DFT results

With DFT-HSE06, we obtain for SnIn₂TeO₈ in Cmmm a calculated band gap of 2.4 eV. Calculations on CuNb₅ in P4/mmm with PET-OMat-S (machine-learned potential) yield a bulk modulus B of 169 GPa. With r2SCAN+D3(BJ), we obtain for a sheet of Ga₂SeS in R3m (1L) a cleavage energy Ecl of 0.3 J/m^2. Calculations on Hg substituting for In (next to 5 In and 6 Pd) in PdIn in C2/m (1 in 15) with DFT-PBEsol yield a density of states within about 0.4 eV of the Fermi energy of 0.372 states/eV per atom.